Simulation summary

Formula, Symmetry, Theory, Result
SrRhIrSn2, "P4/nmm, #129", r2SCAN, ε2^inter(0.5 eV) 80; ε2^inter(0.75 eV) 54; ε2^inter(1 eV) 35; ε2^inter(1.25 eV) 33; ε2^inter(1.5 eV) 22; ε2^inter(2 eV) 13
NaB12CP, Ima2, r2SCAN, "computed smallest direct band-gap energy Eg,dir 3.18 eV"
NiAuBi3, "P21/m, #11", r²SCAN+rVV10, nickel 3d density of states at the Fermi energy per eV per nickel atom 0.43; gold 5d density of states at the Fermi energy per eV per gold atom 0.092; bismuth 6s density of states at the Fermi energy per eV per bismuth atom 0.028; bismuth 6p density of states at the Fermi energy per eV per bismuth atom 0.43
Zr4CON2, P2/m, r2SCAN, hyperbolic window width 0.00 eV; average interband ε₂ between 800 and 2500 nm 32
AgCu2HS2O10, C2/m, r2SCAN, me* at 2° from a 3.4 mₑ; electron effective mass along b 6.2 mₑ
YNi4Ga6, P-6m2, r2SCAN, reflectance at 450 nm 48 %; reflectance at 550 nm 57 %; reflectance at 633 nm 62 %; reflectance at 650 nm 62 %
LiTl(IO3)4, "P-1, #2", r²SCAN+rVV10, hull distance 0.0 meV/atom; crystal binding energy relative to isolated atoms 3.05 eV atom⁻¹; volumetric mass density 5.55 g/cm3; spin-orbit-corrected formation energy per atom -0.590 eV atom⁻¹
Ni9AlSi2, "P4/mmm, #123", r2SCAN, shortest Ni–Si bond length 2.42 angstrom; minimum Ni–Ni interatomic distance 2.44 angstrom; shortest Ni–Al bond length 2.46 angstrom
C17H13ClFNO3, "P-1, #2", r²SCAN+rVV10, EFG Vzz (N) -8.12 ×10²¹ V/m²; N quadrupolar asymmetry parameter ηQ 0.25; magnitude of e²qQ/h at the N site 4.02 MHz; frequency of the uppermost N NQR line 3.26 MHz; EFG Vzz (Cl) 36.2 ×10²¹ V/m²; Cl quadrupolar asymmetry parameter ηQ 0.17
Ti4VFe5, "P4/mmm, #123", r2SCAN, saturation magnetic polarisation Js 0.24 T; Fermi-level spin polarization 3 %
C8H10BaN4O8, "P-1, #2", r²SCAN+rVV10, electron effective mass mn* (density of states) 2.5 mₑ; effective conduction band density of states (300 K) 9.8e+19 per cm³; spacing of the two lowest CBs 0.18 eV; effective mass of holes 22 mₑ; mh* (DOS) 17 mₑ; hole effective density of states (Nv) at 300 K 1.7e+21 per cm³
AgAu5Si, "P4/mmm, #123", r2SCAN, bare plasma frequency ωpl 7.21 eV; RMS Fermi velocity 11.2 ×10⁵ m/s; electrical resistivity times electron MFP 11.0 ×10⁻¹⁶ Ω m²; lowest plasma frequency ωp 7.20 eV; largest intraband plasma frequency 7.22 eV; ρλ product along the best axis 10.9 ×10⁻¹⁶ Ω m²
Na3LiWO5, "P-1, #2", r2SCAN, pressure coefficient of the band gap dE_g/dP 17.5 meV/GPa; computed band gap volume deformation potential -1.07 eV; computed direct-gap volume deformation potential aV -1.07 eV; B 61.3 GPa
Ag3Au6Al, "P21/m, #11", r2SCAN, Bader partial charge averaged over Ag sites 0.21 e; Bader partial charge averaged over Au sites -0.43 e; Bader partial charge averaged over Al sites 1.93 e
BaCaSiS4, "P21/m, #11", r²SCAN+rVV10, magnitude of e²qQ/h at the Ca site 1.81 MHz; frequency of the uppermost Ca NQR line 0.368 MHz; EFG Vzz (Si) -0.59 ×10²¹ V/m²; Si quadrupolar asymmetry parameter ηQ 0.77
Sr4SnO6, "R-3c, #167", HSE06, computed bandgap energy 4.69 eV